Calculations on a surface Mg atom (bonded to 5 O, and to F of the adsorbate; level with the adsorbate-free surface's top heavy atom) beside intact adsorbed XeF2 on clean (100)-oriented MgO surface (surface coverage 0.71 nm⁻²) with r²SCAN ΔSCF on r²SCAN+rVV10 geometries (remark: its lab check passed, but had no case like this; at best metastable, as a reacted form is lower) yield a core-level Mg 2p3/2 binding-energy shift (relative to the substrate's own line) of 0.54 eV, an initial-state part of the Mg 2p3/2 shift (relative to the substrate's own line) of 0.34 eV and a final-state (screening) part of the Mg 2p3/2 shift (relative to the substrate's own line) of 0.20 eV.